Simulation summary

r²SCAN+rVV10 gives TlPbPS4 [P21/m] a calculated least direct gap with spin-orbit coupling of 2.14 eV.
r²SCAN+rVV10 gives monoclinic PoSeS [No. 11] a calculated least direct gap with spin-orbit coupling of 0.21 eV.
r²SCAN+rVV10 predicts that cubic LiAu3ZrTe4 [No. 215] has a calculated least direct gap with spin-orbit coupling of 1.08 eV.
r²SCAN+rVV10 predicts that trigonal Hg3GeSe2F6 [No. 164] has a calculated least direct gap with spin-orbit coupling of 3.43 eV.
r²SCAN+rVV10 predicts that K4AuHI2 [P2/m] has a calculated least direct gap with spin-orbit coupling of 2.68 eV.
r²SCAN+rVV10 gives monoclinic Sb4O5Cl2 [No. 14] a calculated least direct gap with spin-orbit coupling of 3.27 eV.
r²SCAN+rVV10 predicts that monoclinic LiIn5I6 [No. 12] has a calculated least direct gap with spin-orbit coupling of 1.32 eV.
r²SCAN+rVV10 predicts that tetragonal LiTl2BSe4 [No. 82] has a calculated least direct gap with spin-orbit coupling of 1.01 eV.